Simulation summary

wurtzite ZnO (P63mc), Na on Zn's site next to a vacancy of O, charge 0, spin 1/2, about Cs symmetry, nucleus: Zn with 3 O at 1.93 to 1.94 Å, with the most spin, mean of 2 alike | PBEsol on HSE06 geometries (remark: this charge is never the stable one) | zinc-67 nuclear quadrupole coupling constant (NQCC) 41.7 MHz | atomic spin population (Voronoi partitioning) 0.153 electrons